DFT results

Task: estimate the ωB97X-D3(BJ) result for gaseous Rh(O)H2⁺ (triplet, rearranged, cation of: dihydridooxorhodium).
Answer: Rh–O distance 1.645 Å and minimum Rh-H distance 1.850 Å

Task: estimate the PBE0-D3(BJ) result for gaseous Rh(hfac)(C2H4)2 (hfac: hexafluoroacetylacetonato).
Answer: coordination bond length Rh-O, central atom to ligand 2.052 Å, coordination bond length Rh-C, central atom to ligand 2.105 Å, IAO charge on the central Rh 0.68 e and net Bader charge on the Rh center 0.70 e

Q: What does ωB97X-D3(BJ) give for the gas-phase reaction RhCl(CO)2 + H2O2 → Rh(OOH)(CO)2 + HCl?
A: The Rh–O internuclear separation for the new bond in the first-listed product is 1.97 Å, the Mayer bond order of the new Rh-O bond in the first product is 0.87, the net atomic charge of Rh in the first product by Hirshfeld partitioning is 0.22 e, the new H–Cl bond length in the second product is 1.28 Å and the Mayer bond order between the newly bonded H and Cl atoms in the second product is 0.99.

Q: What does ωB97X-D3(BJ) give for gaseous Rh(thd)(CO)2 (name: dicarbonyl(2,2,6,6-tetramethyl-3,5-heptanedionato)rhodium)?
A: The Rh–O distance (center to ligand) is 2.027 Å, the Rh–C distance (center to ligand) is 1.860 Å, the angle C-Rh-C is 91 °, the narrowest C–Rh–O angle is 89 °, the max. bond angle C-Rh-O is 179 ° and the angle O-Rh-O is 89 °.

Task: estimate the ωB97X-D3(BJ) result for gaseous Rh(acac)2 (name: bis(acetylacetonato)rhodium).
Answer: Rh–O distance (center to ligand) 2.007 Å, min ∠O-Rh-O 87 ° and maximum O–Rh–O valence angle 180 °

Task: estimate the ωB97X-D3(BJ) result for the product complex of the gas-phase protolysis Rh(acac)3 + HI → Rh(acac)2I + Hacac (singlet; Hacac: acetylacetone (enol), acac: acetylacetonate).
Answer: r_Rh–O (bond cleaved in the reaction) 2.06 Å, Mayer bond order (MBO) of the Rh–O bond cleaved during the reaction 0.29, r_H–I (bond cleaved in the reaction) 4.20 Å, Mayer bond order (MBO) of the H–I bond cleaved during the reaction 0.00, r_Rh–I (bond formed during the reaction) 2.60 Å and MBO(Rh–I) for the bond formed during the reaction 0.98

Task: estimate the ωB97X-D3(BJ) result for the transition state of the gas-phase protolysis Rh(acac)(cod) + N2H4 → Rh(NH2NH)(cod) + Hacac (singlet path; Hacac: acetylacetone (enol), acac: acetylacetonate, cod: 1,5-cyclooctadiene).
Answer: Rh···O separation in the bond undergoing cleavage 2.60 Å, Mayer bond order (MBO) of the Rh–O bond being broken 0.13, H···N separation in the bond undergoing cleavage 1.40 Å, Mayer bond order (MBO) of the H–N bond being broken 0.30, length of the forming Rh–N bond 2.01 Å and MBO of the forming Rh–N bond 0.96

Q: What does ωB97X-D3(BJ) give for gaseous Rh(dmae)2 (name: bis(2-dimethylaminoethoxo)rhodium)?
A: The Rh–O distance (center to ligand) is 1.951 Å, the Rh–N distance (center to ligand) is 2.092 Å, the angle N-Rh-N is 179 °, the narrowest N–Rh–O angle is 85 °, the max. bond angle N-Rh-O is 95 ° and the angle O-Rh-O is 177 °.

Q: What does ωB97X-D3(BJ) give for gaseous Rh(O2CH)3 (name: tris(formato)rhodium)?
A: The Rh–O distance (center to ligand) is 2.049 Å, the min ∠O-Rh-O is 64 ° and the maximum O–Rh–O valence angle is 165 °.